DFT results

## HgTe(100) slab (I4̄m2), 11.8 Å thick
r2SCAN+rVV10 results
work function: 4.56 eV
expt.: HgTe (F-43m): work function 5.9 eV

## Rb2AgInBrCl5 (I4mm)
revPBE+D3(BJ) results
energy of formation: -1.50 eV/atom

## alpha-Ga₂O₃ (R3̄c)
rSCAN results
remark: doubtful: it includes the strain energy of another functional's geometry
energy of formation: -2.09 eV/atom
expt.: Ga2O3 (C2/m): formation enthalpy -259.9 kcal/mol (298 K)

## Ge₂Si₃O₁₀ (C2)
PBE0@PBE results
calculated widest gap near the Fermi level: 7.150 eV
calculated gap between filled and empty levels: 7.150 eV

## SnGe₄Te₅ (Cm), neutral antisite Sn on the Ge sublattice (SnGe) (site 2 of 4), supercell of 30 atoms
PBEsol results
mean outward shift of the defect site's first shell of neighbours: 0.095 Å
largest shift of a host atom: 0.118 Å

## Sr₂TiNbO₆ (Fm3̄m), neutral O vacancy (VO), 30-atom cell, μ_i = μ_i(pure element)
optB88-vdW results
remark: doubtful: it includes the strain energy of another functional's geometry
defect formation energy: 6.78 eV

## CoAl₃ (P4/mmm), substitutional Mn impurity at the Co site (MnCo), 1 of 8 replaced
LDA results
density of states within about 0.4 eV of the Fermi level: 0.513 states/eV per atom
spin polarisation near the Fermi level: -6.62 %
net spin moment of the cell: 1.954 μB
largest spin moment on one atom: 1.829 μB

## Hf3SnS8 (P-3m1)
PBE+D3(BJ) results
lattice constant a: 3.621 Å
lattice constant c: 23.10 Å

## Ca2Ag7 (Cmcm)
PBE results
calculated band gap: 0.00 eV

## LaAsTe (Pnma), neutral antisite As on the Te sublattice (AsTe), supercell of 24 atoms
PBEsol results
mean outward shift of the defect site's first shell of neighbours: -0.084 Å
largest shift of a host atom: 0.130 Å

## W₃MoSi₈ (Pmmm), substitutional Al impurity at the Si site (AlSi) (next to 5 Si and 5 W), 1 of 16 replaced
SevenNet-l3i5 (machine-learned potential) results
substitution energy: -0.01 eV

## MoSeTe (Cm), neutral Te vacancy (VTe) (site 4 of 4), 24-atom cell, μ_i = μ_i(pure element)
LDA results
remark: doubtful: it includes the strain energy of another functional's geometry
defect formation energy: 3.14 eV